Simulation summary

| Formula | Space group | System | Method | Remark | Result | expt. |
|---|---|---|---|---|---|---|
| Co3PtCu4 | P2/m | -1.6% biaxial strain in the (001) plane | PBEsol | - | magnetic moment 0.61 μB/atom | - |
| Y-Pt-Pd-In compound YPtPdIn | P6₃mc | - | LDA | - | theoretical band gap 0.00 eV | - |
| MnPd4Cu3Ni | Fmm2 | at 6 GPa | PBEsol | - | lattice constant a 3.730 Å; lattice constant b 11.01 Å; lattice constant c 10.97 Å; density 10.76 g/cm³; mean distance to the nearest neighbour 2.520 Å; shortest distance from Pd to its first shell of neighbours 2.493 Å | - |
| C₁₈H₁₀Cl₂O₂S₂ | P1̄ | at 3 GPa | mBJ | doubtful | hole mass (harmonic mean over directions) 4.648 m_e | - |
| In₃Sc₂B₂N₇ | I4mm | - | PET-OMat-S (machine-learned potential) | - | formation energy -0.02 eV/atom | - |
| scandium aluminate | P2₁/m | - | HSE06 | - | bulk modulus 161 GPa | ScAlO3 (GdFeO3-type perovskite, Pnma): bulk modulus 218 GPa (isothermal, from high-pressure compression) |
| Sc-Ir-Ni-Pt compound Sc₂IrNi₂Pt | C2/c | +2.25% shear strain between [001] and [010] | HSE06 | - | density of states within about 0.4 eV of the Fermi level 0.597 states/eV per atom; energy relative to the unstrained cell 1.795 meV/atom; shear stress 1.676 GPa | - |
| barium zinc arsenide (BaZn₂As₂) | P3̄m1 | - | revTPSS | - | median energy of the optical transitions 3.079 eV | - |
| V-Pt compound V₂Pt₃ | Immm | +1.5% biaxial strain in the (100) plane | MEAM (force field) | - | energy relative to the unstrained cell 9.178 meV/atom; mean in-plane stress, positive in tension 6.195 GPa | - |
| Mg-Ru-In compound Mg₃Ru₂In₂ | R3̄m | - | r²SCAN | - | formation energy -0.13 eV/atom | - |
| Zr-Nb compound Zr₂Nb₅ | I4/mmm | - | SevenNet-0 (machine-learned potential) | - | formation energy 0.05 eV/atom | - |
| thallium iridium sulfide (Tl₄IrS₄) | C2/m | - | vdW-DF-cx | - | density of states within about 0.2 eV of the Fermi level 0.468 states/eV per atom | - |
| C₇H₄Br₂S | P2₁/m | - | rVV10 | doubtful | electron effective mass 1.80 m_e | - |
| Pd-Co-Pt-Ni compound Pd₃CoPtNi₅ | Pm | on the lattice of Fe3CoPtNi5 | BEEF-vdW | - | magnetic moment 0.60 μB/atom | - |
| CuAg7 | Fm-3m | - | r²SCAN | - | lattice constant a 8.106 Å; density 10.21 g/cm³; mean distance to the nearest neighbour 2.866 Å; shortest distance from Ag to its first shell of neighbours 2.866 Å; longest distance from Ag to its first shell of neighbours 2.866 Å | - |
| LaAu2Li2 | I4/mmm | -1.6% biaxial strain in the (001) plane | r²SCAN+D3(BJ) | - | density of states within about 0.2 eV of the Fermi level 0.460 states/eV per atom | - |